First-principles data

gaseous Ir(iPr-amd)(C2H4)2 (iPr-amd: N,N'-diisopropylacetamidinato) was studied in ωB97M-V//PBE0-D3(BJ), where its ground-state spin multiplicity equals 1.
Within ωB97M-V//ωB97X-D3(BJ), gaseous OsO2F⁻ (anion of: fluorodioxoosmium) is found to have a ground-state spin multiplicity of 1.
gaseous TaCl2(OH) (name: dichloro(hydroxo)tantalum) was studied in ωB97M-V//ωB97X-D3(BJ) (remark: a ground state's spin is unsure; spin-contaminated), where its ground-state spin multiplicity equals 1.
gaseous Bi(SiH3) (name: (silyl)bismuth) was studied in ωB97M-V//ωB97X-D3(BJ), where its ground-state spin multiplicity equals 3.
gaseous Ir(CO)(NH3)⁻ (anion of: ammine(carbonyl)iridium) was studied in ωB97M-V//ωB97X-D3(BJ), where its ground-state spin multiplicity equals 1.
Within ωB97M-V//ωB97X-D3(BJ), gaseous RuCl (name: ruthenium monochloride) is found to have a ground-state spin multiplicity of 4.
gaseous Ti(OH)3⁺ (cation of: trihydroxotitanium) was studied in ωB97M-V//ωB97X-D3(BJ), where its ground-state spin multiplicity equals 1.
Within ωB97M-V//ωB97X-D3(BJ), gaseous dmamp⁺ (rearranged, cation of: 1-dimethylamino-2-methyl-2-propoxyl radical) is found to have a ground-state spin multiplicity of 1.
Within ωB97M-V//ωB97X-D3(BJ), gaseous GaO2⁺ (cation of: gallium dioxide) (remark: a ground state's spin is unsure) is found to have a ground-state spin multiplicity of 3.
Within ωB97M-V//ωB97X-D3(BJ), gaseous As(OH)2⁻ (anion of: dihydroxoarsenic) is found to have a ground-state spin multiplicity of 1.
Within ωB97M-V//ωB97X-D3(BJ), gaseous Ti(NMe2)(OH)2⁺ (cation of: (dimethylamido)dihydroxotitanium) is found to have a ground-state spin multiplicity of 1.
gaseous Mo(CO)4(NMe3)⁻ (anion of: tetracarbonyl(trimethylamine)molybdenum) was studied in ωB97M-V//ωB97X-D3(BJ), where its ground-state spin multiplicity equals 2.
Within ωB97M-V//ωB97X-D3(BJ), gaseous WClBr2 (name: dibromochlorotungsten) is found to have a ground-state spin multiplicity of 4.
Within ωB97M-V//ωB97X-D3(BJ), gaseous Fe(NO)⁻ (anion of: nitrosyliron) (remark: spin-contaminated) is found to have a ground-state spin multiplicity of 3.
Within ωB97M-V//ωB97X-D3(BJ), gaseous Ta(CH3C(CH2)(CH3)N)(N(CH3)2)3 is found to have a ground-state spin multiplicity of 2.
Within ωB97M-V//ωB97X-D3(BJ), gaseous Bi(OtBu) (name: (tert-butoxo)bismuth) is found to have a ground-state spin multiplicity of 3.